carbon interstitial near the interface of nitrided SiO₂ on polar 4H-SiC surfaces, 0.6 Å into the amorphous SiO2 from interface 2, the C face, (000-1), of 4H-SiC against nitrided SiO2, bonded to 2 C at charge +2, bonded to 1 C + 3 Si at charge -2 | r2SCAN (remark: one site in one model; shallow levels aren't counted; includes a wider rearrangement of the stack; its rebonding leaves an atom further out short of a bond; the defect moves or rebonds away from this site) | stable charge with the Fermi level at the VBM of 4H-SiC 1 e | stable charge with the Fermi level at the CBM of 4H-SiC 0.00 e
the aqueous equilibrium [Co(C3H2O4)(H2O)4]⁺ ⇌ [Co(C3H2O4)(OH)(H2O)3] + H⁺, ligand, in any protonation state: malonate | ωB97M-V/SMD//B3LYP-D4 with 12 explicit outer waters plus a DLPNO-CCSD(T) correction found without them (remark: the same calculation in ωB97M-V/SMD missed its lab check; the method's mean absolute error on like measurements is 1.9 log units; a structure keeps a stray imaginary mode) | pKa at 25 °C 5.9
amorphous Ga-Zn oxide (Ga:Zn = 1:1), O atom (bonded to 2 Ga and 1 Zn; 3.22 Å from the defect) at an O vacancy (charge 0; the missing O was bonded to 2 Ga and 2 Zn; nearest metals Ga at 1.2 Å, Ga at 1.6 Å, Zn at 2.4 Å, Zn at 2.4 Å and Zn at 3.4 Å) | HSE06 on r2SCAN geometries (remark: such values missed their lab check; a learned potential made the glass) | quadrupole coupling C_Q of ¹⁷O 5.73 MHz
Nb at the Rh Σ11 (113) symmetric tilt GB with [11̄0] tilt axis (fcc), substituting for Rh 1.3 Å from the boundary plane, one solute atom per 0.84 nm² | r2SCAN (remark: this method missed its lab check) | segregation energy from a substitutional site in bulk Rh (negative if bound) -0.05 eV
non-passivated silicon(111)-(2×2) bearing adatoms and rest atoms, etch step XeF2(g) → F (on 1 Si) + XeF (on 1 Si) (XeF2 breaking its Xe-F bond), 1.54 nm² cell | HSE06-D3(BJ)//r2SCAN+rVV10 (remark: not checked against measurements) | reaction energy (from the separated reactants to the product) -4.26 eV
fourth transition state in the aqueous cleavage of the Si-N bond of SiCl(OH)2-NHSiH3 (a cluster model of nitride with leftover Cl) by HF with H3PO4, 3 further explicit waters, etchant at 1 mol/L, its parts already together, associative path; at this point: Si-O breaks | B3LYP-D4/C-PCM | Si-N distance (bond to the leaving group) 1.910 Å | magnitude of the imaginary frequency 48 cm-1
amorphous In-Ga-Zn-O (In:Ga:Zn = 3:1:1), O atom (bonded to 2 In and 1 Ga; 2.87 Å from the defect) at an O vacancy (charge +2; the missing O was bonded to 3 In and 1 Zn; nearest metals In at 2.2 Å, In at 2.4 Å, Zn at 2.7 Å, In at 2.7 Å and Zn at 2.9 Å) | LAK on r2SCAN geometries (remark: such values missed their lab check; a learned potential made the glass) | quadrupole coupling C_Q of ¹⁷O -3.88 MHz
AlN₂Ti (I4₁/amd, tetragonal), Br trapped at a vacancy of N, Br next to 3 Al and 3 Ti and 10 N, including the vacancy's formation, Br taken from Br2 gas, removed N referred to the pure element | PBEsol on rescaled r2SCAN geometries (remark: not checked against measurements) | solution energy (without zero-point energy) 7.27 eV | solution energy (with zero-point energy from r2SCAN) 7.31 eV
HfSiO4 (I41/amd), Co on Hf's site, in its lowest form at each charge | HSE06 (remark: the supercell may bias an open shell's anisotropy; not checked against measurements) | lowest principal value of the elastic dipole (positive if it expands the crystal) (charge -1, Fermi level at the valence band top) -8.4 eV | middle principal value of the elastic dipole (positive if it expands the crystal) (charge -1, Fermi level at the valence band top) -4.6 eV | highest principal value of the elastic dipole (positive if it expands the crystal) (charge -1, Fermi level at the valence band top) 2.1 eV
MeOH adsorbed on zinc-blende ZnS(110), with one H2S for each top Zn, a third of them split into SH and H, coverage 0.82 per nm², intact | ωB97M-V//r2SCAN+rVV10 (remark: not checked against measurements; the surface is metastable, as it has a lower form) | adsorption energy (negative if bound) -0.58 eV
SiTa₂ (I4/mcm, tetragonal), free-standing 1.6 nm thick (110) film, 15 atomic layers, both faces Ta-terminated and cut 0.75 Å above the next Si layer, 300 K, current along [001] | RPBE on rescaled r2SCAN geometries (remark: not checked against measurements) | ballistic conductance per width 12.8 G₀/nm | ballistic conductance per cross-sectional area 0.617 ×10¹⁵ S/m² | ratio to the bulk's ballistic conductance per area 1.24 | ratio to the bulk's conductivity (at the same constant relaxation time) 1.08
amorphous In-Ga-Zn-O (In:Ga:Zn = 2:3:1), In atom (bonded to 5 O; 3.89 Å from the defect) at an O vacancy (charge 0; the missing O was bonded to 2 Ga and 1 Zn; nearest metals Ga at 1.6 Å, Ga at 1.7 Å, Zn at 2.7 Å, Ga at 3.4 Å and Zn at 3.5 Å) | LAK on r2SCAN geometries (remark: such values missed their lab check, which had only other elements; a learned potential made the glass; the sign means little, as η is near 1) | quadrupole coupling C_Q of ¹¹⁵In 112 MHz
a Ge dangling bond (backed by two Si and one Ge) near the interface of SiO2 on relaxed Si0.5Ge0.5(001), 0.9 Å into the Si0.5Ge0.5 from interface 1, total charge 0, reaction: Ge• + H2S → Ge-SH + H | RPBE (remark: one path at one site in one model; the released atom ends up bonded, not free; not checked against measurements) | energy of the initial state relative to the neutral dangling bond alone and H2S in the gas 1.14 eV | energy of the final state relative to the neutral dangling bond alone and H2S in the gas 1.46 eV
GaP, substitutional hafnium on the gallium site (HfGa), charge -1, spin 1, about C3v symmetry, nucleus: P with 3 Ga at 2.34 Å and 1 Hf at 2.49 Å, 2.49 Å from the atom with the most spin | DD-PBE0 on HSE06 geometries (remark: the isotropic part lacks core polarization) | isotropic ³¹P hyperfine coupling a -32.8 MHz | axial ³¹P hyperfine coupling b (A∥ = a + 2b) -0.60 MHz
the reaction Ti(N(CH3)2)4* → Ti(CH3NCH2)(N(CH3)2)3* + H* on Si-terminated C54-TiSi2(111) precovered with 8.8 Cl per nm², 1.82 nm² cell | rev-vdW-DF2 (remark: the layer has a lower arrangement that the search missed; the surface itself rearranges; the layer rearranges into a higher form than its reference, and a lower one may exist; may include a further rebuilding of the surface) | C-H distance in the transition state (breaking bond) 1.67 Å | magnitude of the transition state's imaginary frequency (rigid slab) 604 cm-1 | net Bader charge on the adsorbate in the transition state -0.46 e | zero-point correction to the forward barrier -0.02 eV
unsupported (1̄11) nanosheet comprising 6 cationic layers of m-ZrO₂ (P21/c), 2×1 cell, bare, doped with 2 Y for Zr and 1 O vacancy per 89 Å² cell, dopants in the middle layers | r2SCAN on r2SCAN+rVV10 geometries (remark: not checked against measurements) | solution energy (taking up bixbyite Y2O3 and giving off monoclinic ZrO2) 0.725 eV per Y | magnitude of the change on doping in the vacuum-level step 0.14 eV
amorphous Ga-Zn oxide (Ga:Zn = 5:1), Ga atom (bonded to 5 O; 3.54 Å from the defect) at an O vacancy holding two H (charge 0; as two H on metals; the missing O was bonded to 3 Ga; nearest metals Ga at 1.8 Å, Ga at 2.1 Å, Ga at 2.2 Å, Ga at 3.1 Å and Zn at 3.4 Å) | HSE06 on r2SCAN geometries (remark: such values missed their lab check; a learned potential made the glass) | quadrupole coupling C_Q of ⁷¹Ga 10.8 MHz
zinc-blende BP, substitutional strontium on the boron site (SrB) | r2SCAN with HSE06 band edges (remark: not converged with the cell's size; unreliable, as a larger cell changes the relaxation energy greatly; this method missed its lab check on levels) | relaxation energy (hole capture at charge -1) 0.16 eV | mean phonon energy (hole capture at charge -1) 52 meV
surface step SiH₄* + I* → SiH₃* + HI* on the Si-terminated NbSi₂(101̄2) surface carrying 5.2 preadsorbed I per nm², 1.53 nm² cell | rev-vdW-DF2 (remark: this method missed its lab check on clean surfaces' barriers; the layer rearranges into a higher form than its reference, and a lower one may exist; an adsorbed state may be short-lived; the barrier may be too high, as the path starts above the reactants' lowest state) | reverse activation barrier from the separately adsorbed products 1.68 eV
gaseous Mn(CF3)(CO)5, name: pentacarbonyl(trifluoromethyl)manganese | ωB97X-D3(BJ) | shortest Mn-C distance (center to ligand) 1.854 Å | longest Mn-C distance (center to ligand) 2.077 Å | smallest C-Mn-C angle 85 degrees | largest C-Mn-C angle 178 degrees
the reaction MoI4* → MoI3* + I* on Si-terminated tetragonal MoSi2(112) precovered with 6.5 CH3 per nm², 1.24 nm² cell | harmonic transition-state theory on r2SCAN+rVV10//rev-vdW-DF2 (remark: the same calculation in rev-vdW-DF2 missed its lab check on clean surfaces' barriers; the surface itself rearranges; the layer has a lower arrangement that the search missed; the barrier may be far too high, as the path may not begin at the reactant's lowest pose; the layer rearranges into a higher form than its reference, and a lower one may exist; close to its periodic image, so may depend on the cell's size; may include a further rebuilding of the surface; getting through the layer probably has a higher barrier; may be too fast, as any rise to the separated fragments isn't counted) | log10 of the forward rate constant in s⁻¹ (200 °C) -1.3 | log10 of the forward rate constant in s⁻¹ (300 °C) 0.8 | log10 of the forward rate constant in s⁻¹ (400 °C) 2.3
(101) surface of α-cristobalite SiO₂ with 4.9 Q³ silanols/nm², band of the antisymmetric deformation of CH3 bonded to Si (6 modes per cell) at the reacting site before the step O-SiMe3* + AlCl3 → O-AlCl2* + SiMe3Cl (earlier: SiMe3(NMe2) binds at O-H and loses NMe2 as HNMe2), 1.6 nm² cell | PBEsol (remark: not checked against measurements) | infrared intensity (per cell, field normal to the surface) 12 km/mol
Al2O3 on Si(001), O atom (bonded to 3 Al at 1.79 to 1.98 Å; 2.0 Å from the defect's centre; 2.5 Å into the amorphous Al2O3 from the interface) at an O vacancy (charge +2; 3.8 Å into the amorphous Al2O3 from the interface) in a stack | r2SCAN ΔSCF on HSE06 geometries (remark: atoms' shifts narrowly missed their lab check; one small model of the interface; includes a wider rearrangement of the stack; an unsure alignment) | core-level O 1s binding-energy shift (relative to the same atom without the defect) 0.57 eV
β-Si3N4 (P63/m), C on Si's site next to Ge on Si's site, net spin 1 μB at charge -1 and 0 μB at charge -2 | HISS + one-dimensional multiphonon theory with HSE06 coupling (remark: such values missed their lab check badly, and real capture can be far faster) | direct multiphonon capture cross-section at 300 K (electron capture at charge -1) 2.2e-16 cm²